Computed values

compound; symmetry; system; theory; single-atom nitrogen binding energy in the host [eV]; relaxation volume of one N interstitial [Å³]; ΔM_tot of the cell on adding one N atom [μ_B]
Ca2Zn6Si3; P-62m; N in an interstitial position; r²SCAN; -0.28; 13.2; 0.00